Simulation summary

Q: What does r²SCAN give for a Zn atom (bonded to 4 O; 3.78 Å from the defect) at an O vacancy holding two H (charge +2; as one H on metal and a hydroxyl; the missing O was bonded to 1 In and 3 Zn; nearest metals Zn at 2.0 Å, Zn at 2.0 Å, In at 2.1 Å, Zn at 2.4 Å and Zn at 3.6 Å) in amorphous oxide with a metal composition of In:Ga:Zn = 1:1:2 (remark: not checked against measurements; a learned potential made the glass; without the cell's charged background, about 0.2 eV higher per unit of positive charge; with the core hole its sign may differ)?
A: The initial-state Zn 1s core-level binding energy shift relative to the Zn average in the defect-free film is 0.11 eV and the ΔEB(Zn 1s, initial state) with respect to the same site in the defect-free cell is 0.02 eV.

Task: estimate the r²SCAN result for a Zn atom (bonded to 4 O and 1 H; to 4 O without the defect; 1.82 Å from the defect) at interstitial H (charge -1; as H on metal; nearest metals Ga at 1.7 Å, Zn at 1.8 Å, Zn at 2.6 Å, In at 3.0 Å and Ga at 3.1 Å) in amorphous InGaZnO4 (cooled at 270 K/ps) (remark: not checked against measurements; a learned potential made the glass; usually not the lowest form at this charge; without the cell's charged background, about 0.2 eV higher per unit of positive charge; with the core hole its sign may differ).
Answer: initial-state Zn 1s core-level binding energy shift relative to the Zn average in the defect-free film -0.27 eV and ΔEB(Zn 1s, initial state) with respect to the same site in the defect-free cell -0.03 eV

Q: What does r²SCAN give for a Zn atom (bonded to 4 O; to 5 O without the defect; 3.96 Å from the defect) at an O vacancy holding one H (charge +1; as H on metal; the missing O was bonded to 1 In and 3 Zn; nearest metals Zn at 1.6 Å, Zn at 2.3 Å, In at 2.3 Å, Zn at 2.9 Å and Zn at 3.6 Å) in amorphous indium-zinc oxide (1:2 In:Zn) (remark: not checked against measurements; a learned potential made the glass; includes a lasting rearrangement of the glass; without the cell's charged background, about 0.2 eV higher per unit of positive charge; with the core hole its sign may differ)?
A: The initial-state Zn 1s core-level binding energy shift relative to the Zn average in the defect-free film is 0.01 eV and the ΔEB(Zn 1s, initial state) with respect to the same site in the defect-free cell is 0.23 eV.

Q: What does r²SCAN give for a Zn atom (neighbours O at 1.81, 1.90 and 1.90 Å; nearest metal Zn at 2.92 Å; 2.35 Å from the defect) at an O vacancy (charge +2; the missing O was bonded to 1 Ga and 3 Zn; nearest metals Zn at 2.0 Å, Zn at 2.3 Å, Zn at 2.5 Å, Ga at 3.2 Å and Ga at 3.2 Å) in amorphous gallium-zinc oxide (1:1 Ga:Zn) (remark: not checked against measurements; a learned potential made the glass; includes a lasting rearrangement of the glass; without the cell's charged background, about 0.2 eV higher per unit of positive charge; with the core hole its sign may differ)?
A: The initial-state Zn 1s core-level binding energy shift relative to the Zn average in the defect-free film is 1.03 eV and the ΔEB(Zn 1s, initial state) with respect to the same site in the defect-free cell is 1.36 eV.

Task: estimate the r²SCAN result for a Zn atom (bonded to 4 O; 3.15 Å from the defect) at interstitial H (charge +1; as a hydroxyl; nearest metals Zn at 2.3 Å, Zn at 2.4 Å, Zn at 2.5 Å, Zn at 2.7 Å and Zn at 2.7 Å) in amorphous gallium-zinc oxide (1:5 Ga:Zn) (remark: not checked against measurements; a learned potential made the glass; includes a lasting rearrangement of the glass; without the cell's charged background, about 0.2 eV higher per unit of positive charge; with the core hole its sign may differ).
Answer: initial-state Zn 1s core-level binding energy shift relative to the Zn average in the defect-free film -0.19 eV and ΔEB(Zn 1s, initial state) with respect to the same site in the defect-free cell -0.01 eV

Task: estimate the r²SCAN result for a Zn atom (bonded to 4 O; 3.13 Å from the defect) at an O vacancy (charge +2; the missing O was bonded to 3 In; nearest metals In at 2.2 Å, In at 2.9 Å, In at 3.0 Å, Zn at 3.1 Å and Ga at 3.6 Å) in amorphous In-Ga-Zn oxide (In:Ga:Zn = 2:1:2) (remark: not checked against measurements; a learned potential made the glass; without the cell's charged background, about 0.2 eV higher per unit of positive charge; with the core hole its sign may differ).
Answer: initial-state Zn 1s core-level binding energy shift relative to the Zn average in the defect-free film 0.73 eV and ΔEB(Zn 1s, initial state) with respect to the same site in the defect-free cell 0.00 eV

Task: estimate the r²SCAN result for a Zn atom (bonded to 4 O; 3.08 Å from the defect) at an O vacancy holding two H (charge +2; as one H on metal and a hydroxyl; the missing O was bonded to 1 In, 1 Ga and 2 Zn; nearest metals Zn at 1.7 Å, Ga at 2.0 Å, Zn at 2.1 Å, In at 3.0 Å and Ga at 3.4 Å) in amorphous oxide with a metal composition of In:Ga:Zn = 3:1:2 (remark: not checked against measurements; a learned potential made the glass; includes a lasting rearrangement of the glass; without the cell's charged background, about 0.2 eV higher per unit of positive charge; with the core hole its sign may differ).
Answer: initial-state Zn 1s core-level binding energy shift relative to the Zn average in the defect-free film 0.07 eV and ΔEB(Zn 1s, initial state) with respect to the same site in the defect-free cell -0.04 eV

Task: estimate the r²SCAN result for a Zn atom (bonded to 5 O; 3.35 Å from the defect) at an O vacancy (charge 0; the missing O was bonded to 2 In and 1 Zn; nearest metals In at 1.7 Å, Zn at 1.8 Å, In at 1.9 Å, In at 3.3 Å and Zn at 3.3 Å) in amorphous oxide with a metal composition of In:Ga:Zn = 3:1:1 (remark: not checked against measurements; a learned potential made the glass; it may ionize in a larger cell; includes a lasting rearrangement of the glass; with the core hole its sign may differ).
Answer: initial-state Zn 1s core-level binding energy shift relative to the Zn average in the defect-free film -0.05 eV and ΔEB(Zn 1s, initial state) with respect to the same site in the defect-free cell 0.15 eV

Task: estimate the r²SCAN result for a Zn atom (bonded to 3 O; to 4 O without the defect; 2.89 Å from the defect) at interstitial H (charge -1; as a hydroxyl; nearest metals Ga at 2.4 Å, Zn at 2.5 Å, Zn at 2.5 Å, In at 2.6 Å and Ga at 2.8 Å) in amorphous oxide with a metal composition of In:Ga:Zn = 1:2:1 (remark: not checked against measurements; a learned potential made the glass; metals trap two of the electrons, and in HSE06 such forms are almost never as stable as charge +1; without the cell's charged background, about 0.2 eV higher per unit of positive charge; with the core hole its sign may differ).
Answer: initial-state Zn 1s core-level binding energy shift relative to the Zn average in the defect-free film 0.16 eV and ΔEB(Zn 1s, initial state) with respect to the same site in the defect-free cell 0.24 eV

Q: What does r²SCAN give for a Zn atom (neighbours O at 1.90, 1.94 and 2.00 Å; H at 1.69 Å; nearest metal Zn at 2.88 Å; 1.69 Å from the defect) at an O vacancy holding one H (charge +1; as H on metal; the missing O was bonded to 3 In and 1 Zn; nearest metals Zn at 1.9 Å, In at 2.2 Å, In at 2.6 Å, In at 2.7 Å and Zn at 2.7 Å) in amorphous indium-zinc oxide (1:1 In:Zn) (remark: not checked against measurements; a learned potential made the glass; without the cell's charged background, about 0.2 eV higher per unit of positive charge; with the core hole its sign may differ)?
A: The initial-state Zn 1s core-level binding energy shift relative to the Zn average in the defect-free film is 0.62 eV and the ΔEB(Zn 1s, initial state) with respect to the same site in the defect-free cell is 0.82 eV.

Q: What does r²SCAN give for a Zn atom (neighbours O at 1.92, 1.94 and 2.22 Å; H at 1.62 Å; nearest metal Ga at 3.29 Å; 1.62 Å from the defect) at interstitial H (charge -1; as H on metal; nearest metals Zn at 1.6 Å, Ga at 1.8 Å, In at 3.0 Å, In at 3.2 Å and Zn at 3.3 Å) in amorphous In-Ga-Zn oxide (In:Ga:Zn = 2:1:1) (remark: not checked against measurements; a learned potential made the glass; usually not the lowest form at this charge; without the cell's charged background, about 0.2 eV higher per unit of positive charge; with the core hole its sign may differ)?
A: The initial-state Zn 1s core-level binding energy shift relative to the Zn average in the defect-free film is 0.30 eV and the ΔEB(Zn 1s, initial state) with respect to the same site in the defect-free cell is -0.55 eV.

Task: estimate the r²SCAN result for a Zn atom (bonded to 4 O; 3.77 Å from the defect) at an O vacancy (charge 0; the missing O was bonded to 2 In, 1 Ga and 1 Zn; nearest metals In at 1.9 Å, In at 2.2 Å, Ga at 2.4 Å, Zn at 3.0 Å and Zn at 3.4 Å) in amorphous oxide with a metal composition of In:Ga:Zn = 2:1:3 (remark: not checked against measurements; a learned potential made the glass; includes a lasting rearrangement of the glass; with the core hole its sign may differ).
Answer: initial-state Zn 1s core-level binding energy shift relative to the Zn average in the defect-free film 0.38 eV and ΔEB(Zn 1s, initial state) with respect to the same site in the defect-free cell 0.15 eV